DFT-PBEsol run on tetragonal PrCoGe [P4/nmm, No. 129] (remark: doubtful: the cells may be in different spin or electronic states, so their differences needn't come from the stated change) finished: spin polarisation near the Fermi level = 81.24 %
hybrid DFT (HSE06) run on rhombohedral Ti4Pt3 [R-3, No. 148], substitutional manganese on the titanium site (site 2 of 3), 1 in 16 finished: spin polarisation near the Fermi level = -0.21 %, net spin moment of the cell = 1.557 μB, largest spin moment on one atom = 4.215 μB
HSE03 run on Heusler NbCo2Al (remark: doubtful) finished: spin polarisation near the Fermi level = 32.56 %
DFT (r2SCAN) run on rhombohedral CaFe2BiO6 [R3, No. 146] (remark: doubtful) finished: spin polarisation near the Fermi level = 26.02 %
AM05 run on Co5Pd [P4/mmm], (110) surface, 5.4 Å film (remark: doubtful) finished: spin polarisation near the Fermi level = -72.42 %
hybrid DFT (HSE06) run on cubic ScCoCuSn [F-43m, No. 216], neutral copper vacancy defect, 32-atom cell finished: spin polarisation near the Fermi level = -30.66 %, net spin moment of the cell = 12.76 μB, largest spin moment on one atom = 1.927 μB
DFT-PBEsol run on NaCl-type neptunium monotelluride, (110) face, 8.6 Å film (remark: doubtful) finished: spin polarisation near the Fermi level = 90.93 %
DFT (r2SCAN) run on zircon-type neodymium vanadate, substitutional phosphorus on the vanadium site, 1 in 6 finished: spin polarisation near the Fermi level = 100 %, net spin moment of the cell = 18 μB, largest spin moment on one atom = 2.673 μB
DFT (r2SCAN) run on orthorhombic Co2Ni2GeSi3 [Fmm2, No. 42], (110) face, 4.4 Å film (remark: doubtful) finished: spin polarisation near the Fermi level = -34.50 %
r2SCAN+rVV10 run on CrFeIr2 [Pmm2], neutral C interstitial, 32-atom cell (remark: doubtful) finished: spin polarisation near the Fermi level = -5.40 %, net spin moment of the cell = 8.282 μB, largest spin moment on one atom = 2.756 μB
HISS run on L12 MnPd3, (111) face, 11.1 Å film finished: spin polarisation near the Fermi level = -4.85 %, largest spin moment on one atom = 4.604 μB
HISS run on Co3Si [P63/mmc], Mg substituting for Si, 1 in 6 finished: spin polarisation near the Fermi level = 19.93 %, net spin moment of the cell = 30.53 μB, largest spin moment on one atom = 1.840 μB